Calculated properties

At the r2SCAN on HSE06 geometries level, Sb_Ga in monoclinic gallium oxide (charge +1, spin 1/2, on the Ga site with 6 O at a mean 2.00 Å, about Cs symmetry, nucleus: O with 3 Ga at 1.89 to 2.15 Å and 1 Sb at 2.09 Å, 2.09 Å from the atom with the most spin) (remark: this charge is never the stable one; the sign means little, as η is near 1) shows a CQ(¹⁷O) of 2.18 MHz.

According to HSE06, an O vacancy near the interface of orthorhombic HfO2(100) on amorphous SiO2 (at a depth of 3.3 Å in amorphous SiO2 from interface 2, 2-fold coordinated by Si) (remark: one site in one model) has a net spin polarization N↑ − N↓ in charge state 0 of 0.00 μB and a R_min(Si-Si) across the vacancy (charge 0) of 2.41 Å.

According to r2SCAN+rVV10, a Ge dangling bond (backed by two Ge and one Si) near the interface of SiO2 on relaxed Si0.25Ge0.75(001) (0.5 Å into the Si0.25Ge0.75 from interface 2, total charge 0, reaction: Ge• + H2 → Ge-H + H) (remark: one path at one site in one model; the same calculation in HSE06 missed its lab check) has a reaction energy for infinitely separated reactants and products of 1.44 eV.

At the TASK level, a near-interface V_O–N defect in the a-SiO2/β-Ga2O3(-201) stack (distance into β-Ga2O3 from interface 1: 1.0 Å) (remark: one site in one model; shallow levels aren't counted; includes a wider rearrangement of the stack) shows a stable charge state q for EF at conduction-band minimum of β-Ga2O3 of -1 e.